Computed values

We ran DFT (r2SCAN) on Rh2Si3Bi (space group Pm) and found that its energy above the convex hull of competing phases is 81 meV/atom and its E$_{coh}$ per atom is 5.02 eV/atom.
We ran diffusion Monte Carlo on cohesion (with LDA's fixed nodes) on triclinic KP$_3$I$_4$ (space group #2) and found that its atomisation energy per atom calculated with diffusion QMC is 2.42 eV/atom.
When tetragonal ordered AgIn$_{0.5}$Al$_{0.5}$Te$_2$ (space group #82) is calculated with r²SCAN+rVV10, the theoretical density is 5.66 g cm⁻³, the energy above the convex hull of competing phases is 0 meV/atom and the E$_{coh}$ per atom is 3.20 eV/atom.
We ran r²SCAN+DMFT at 600 K with a fixed double counting on KFe4N4 (space group I4/m) (double counting: fixed, bands: r2scan, kelvin: 600) and found that its relative DMFT spectral weight of the magnetic ions at the poorer gap edge (taken as 0 for no gap or a gap set by a wide band) is 0.00 %.
We ran DFT (r2SCAN) on TiTa7Fe4Ir6Sn8 (space group P-421m) and found that its G-modulus is 81 GPa and its tensile modulus is 211 GPa.
We ran r²SCAN+rVV10 on a (0001)-oriented surface of trigonal Sr$_2$AgCdSnBi (space group #156) and found that its γ$_{surf}$ is 0.9 J/m^2.
When BaNi2C2 (space group Cmmm) is calculated with DFT (r2SCAN), the mean atomic volume is 17 Å³ per atom.
We ran DFT (r2SCAN) on monoclinic Y$_8$Si (space group #14) (without spin polarization) and found that its theoretical density is 4.33 g cm⁻³, its E$_{coh}$ per atom is 4.33 eV/atom and its DOS at E$_F$ is 1.774 per eV per atom.
When rhombohedral Li$_2$Y$_2$Ge$_2$Mo$_9$O$_{24}$ (space group #160) is calculated with DFT (r2SCAN), the G-modulus is 36 GPa and the tensile modulus is 93 GPa.
When tetragonal YCoSn (space group #129) is calculated with DFT (r2SCAN), the computed VBM–CBM gap is 0.0 eV.
When monoclinic Ag$_2$VO(P$_2$O$_7$) (space group #14) is calculated with a test of r²SCAN+U's magnetic order (no splitting calculated) (remark: not an altermagnet), the average altermagnetic spin splitting (HSE06) is 0.000 eV.
We ran DFT (r2SCAN) on Al3NbO6 (space group P1) and found that its theoretical density is 4.53 g cm⁻³, its energy above the convex hull of competing phases is 61 meV/atom and its E$_{coh}$ per atom is 6.49 eV/atom.
When SiTe4 (space group P-4) is calculated with DFT (r2SCAN), the mean atomic volume is 37 Å³ per atom.
We ran r²SCAN+U on LaNiInRuO6 (space group P21/c) and found that its formation enthalpy is -2.0 eV/atom.
When TaFe4Si (space group P63mc) is calculated with DFT (r2SCAN), the anisotropy field μ0H_A (self-consistent r2SCAN) is -2.5 T, the magnetic hardness parameter κ (self-consistent r2SCAN) is 0.00, the self-consistent r2SCAN energy-product limit is 0 kJ/m³ and the magnetic polarization (J = μ_0M) from r2SCAN is 1.33 T.
We ran r²SCAN+U on monoclinic Cr$_2$VO$_6$ (space group #8) and found that its maximum local magnetic moment is 2.14 μ_B, its μ$_{0M}$ is 0.67 T, its absolute spin polarisation at the Fermi level is 100 % and its energy of the lowest non-ferromagnetic order relative to the ferromagnetic state is 8.4 meV per magnetic atom.
We ran the learned potential PET-OMATPES, at its own relaxed structure and not DFT's on monoclinic AuOF$_3$ (space group #5) and found that its mean atomic volume of the MLFF-optimized structure is 15.89 Å³ per atom, its MLIP formation energy (MLIP-relaxed structures) is -0.859 eV/atom and its MLIP energy above competing phases (MLIP-relaxed structures) is 42 meV/atom.
We ran r²SCAN+rVV10 on orthorhombic TiO(CO$_3$) (space group #19) and found that its computed VBM–CBM gap is 3.1 eV.
We ran DFT (r2SCAN) on a (111)-oriented surface of cubic CoNi$_3$Si$_8$ (space group #221) (without spin polarization) and found that its work function is 4.8 eV.
We ran r²SCAN+rVV10 on orthorhombic Ag$_2$InAs (space group #25) and found that its formation enthalpy is -0.2 eV/atom.
We ran DFT (r2SCAN) on hexagonal Co$_2$CrGe (space group #194) and found that its bulk modulus K is 146 GPa.
We ran DFT (r2SCAN) on SrAg2SnO4 (space group P-1) and found that its theoretical density is 6.98 g cm⁻³, its energy above the convex hull of competing phases is 34 meV/atom, its E$_{coh}$ per atom is 4.34 eV/atom and its DOS at E$_F$ is 0.05 per eV per atom.
We ran DFT (r2SCAN) on cubic Hf$_2$Co$_3$IrIn$_2$ (space group #224) and found that its formation enthalpy is -0.4 eV/atom.
When NiSc2O4 (space group P-1) is calculated with r²SCAN+U, the mean atomic volume is 11 Å³ per atom.
When monoclinic Li$_{11}$MgFe$_{12}$Se$_{12}$S$_{12}$ (space group #5) is calculated with r²SCAN+rVV10, the maximum local magnetic moment is 3.44 μ_B, the μ$_{0M}$ is 0.01 T, the absolute spin polarisation at the Fermi level is 37 % and the energy of the lowest non-ferromagnetic order relative to the ferromagnetic state is -414 meV per magnetic atom.
When a (310)-oriented surface of cubic TiMo (space group #221) is calculated with DFT (r2SCAN), the work function is 3.7 eV.
We ran DFT (r2SCAN) on rhombohedral KGa$_3$Te$_8$Cl$_{12}$ (space group #155) and found that its electronic contribution to the dielectric constant from r2SCAN is 4.01.
We ran SCAN on monoclinic MnTiN$_2$ (space group #13) and found that its theoretical density is 5.44 g cm⁻³ and its DOS at E$_F$ is 0.05 per eV per atom.
When monoclinic RbLu(SO$_4$)$_2$ (space group #13) is calculated with DFT (r2SCAN), the net magnetic moment μ is 0.0 μB/atom.
When V4MnNiIrSn (space group P1) is calculated with DFT (r2SCAN), the mean atomic volume is 14 Å³ per atom.
When cubic LiHfPtAl (space group #216) is calculated with hybrid DFT (HSE06), the computed VBM–CBM gap is 1.8 eV.
We ran r²SCAN+DMFT at 600 K with a fixed double counting, paramagnetic on monoclinic RuGe$_2$ (space group #12) and found that its charge gap of the paramagnetic DMFT solution is 0.0 eV, its DMFT mass enhancement is 1.10, its DMFT Sommerfeld coefficient per mole of formula units is 1.4 mJ/(mol K²), its maximum DMFT instantaneous local moment √⟨m_z²⟩ is 1.47 μ_B and its largest long-time local moment (z component, paramagnetic DMFT) is 0.00 μ_B.